missing O atom near the interface of amorphous HfO2 with amorphous InGa3Zn2O8, 5.5 Å into the amorphous HfO2 from interface 2, at a site bonded to 4 Hf | HSE06 (remark: one site in one model; this method missed its lab check) | isotropic Hf-177 hyperfine coupling of the atom with the most spin (charge state +1): 220.4 MHz
missing O atom near the interface of amorphous HfO2 with amorphous Al2O3, 5.2 Å into the amorphous HfO2 from interface 2, at a site bonded to 4 Hf | HSE06 (remark: one site in one model; this method missed its lab check) | isotropic Hf-177 hyperfine coupling of the atom with the most spin (charge state -2): 89.9 MHz
near-interface O vacancy in HfO2/Si(001), 5.3 Å into the amorphous HfO2 from interface 1, the upper (001) face of Si against HfO2, at a site bonded to 3 Hf | HSE06 (remark: one site in one model; this method missed its lab check) | isotropic Hf-177 hyperfine coupling of the atom with the most spin (charge state +1): 74.3 MHz
an O vacancy with added 2 H near the interface of amorphous HfO2 on monolayer WSe2, 2.0 Å into the amorphous HfO2 from interface 1 | HSE06+D3(BJ) (remark: one site in one model; this method missed its lab check) | isotropic Hf-177 hyperfine coupling of the atom with the most spin (charge state +1): 34.6 MHz
O vacancy near the interface of an amorphous HfO2 layer on a WS2 monolayer, 1.1 Å into the amorphous HfO2 from interface 1, at a site bonded to 2 Hf | HSE06+D3(BJ) (remark: one site in one model; this method missed its lab check) | isotropic Hf-177 hyperfine coupling of the atom with the most spin (charge state +1): 267.1 MHz
O vacancy near an interface of the HfO2/SiO2/Si(001) stack, 1.6 Å into the amorphous HfO2 from interface 2, the first interface of SiO2 with HfO2, at a site bonded to 3 Hf | HSE06 (remark: one site in one model; this method missed its lab check) | isotropic Hf-177 hyperfine coupling of the atom with the most spin (charge state -1): 12.8 MHz
vacant O site near the interface of (001)-oriented monoclinic HfO2 on amorphous SiO2, 1.5 Å into the monoclinic HfO2 from interface 1, at a site bonded to 3 Hf | HSE06 (remark: one site in one model; this method missed its lab check) | isotropic Hf-177 hyperfine coupling of the atom with the most spin (charge state -1): 53.7 MHz
V_O near the orthorhombic Hf0.5Zr0.5O2(100)/amorphous SiO2 interface, 0.3 Å into the orthorhombic Hf0.5Zr0.5O2 from interface 2, at a site bonded to 1 Hf + 1 Si + 1 Zr | HSE06 (remark: one site in one model; this method missed its lab check) | isotropic Hf-177 hyperfine coupling of the atom with the most spin (charge state -1): -5.7 MHz